Computed values

Compound; Case; Functional; Remark; Em into a neighbouring V_Zr [eV]
Pd-for-Zr substitution in amorphous ZrB2; mean over sites; PBEsol on r2SCAN geometries; "not checked against measurements; a learned potential made the glass; some hops end in hardly any well; sites were chosen for an easy hop of the host's atom"; 0.83